Those unreacted O-H bonds that were held in place (4 per cell) around the step O-SiMe3* + AlMe2(OiPr) → O-AlMe(OiPr)* + SiMe4 (earlier: SiMe3(NMe2) binds at O-H and loses NMe2 as HNMe2) on α-cristobalite SiO₂(101) with a single-silanol density of 4.9 nm⁻² (supercell cross-section 1.6 nm²) was studied in finite-field PBEsol (remark: not checked against measurements; the product may have lower forms; each bond is taken as a local mode), where its total IR intensity of their stretching modes after the reaction step (electric field normal to the surface) equals 18 km/mol.